Simulation summary

The etch step (*N)2(*NH)Si(NH2) + HF(g) + HF(g) → (*N)2(*NH)SiF + HF(g) + NH3(g) (HF replacing NH2, with a second HF as the proton's relay) on β-Si3N4(0001) with 6.0 NH2 and 6.0 NH per nm² (1.50 nm² cell) was studied in HSE06-D3(BJ)//r2SCAN+rVV10 (remark: not checked against measurements; a proton is already shared or passed in the adsorbed state), where its total adsorption energy of both molecules before reaction, negative if bound equals -1.53 eV.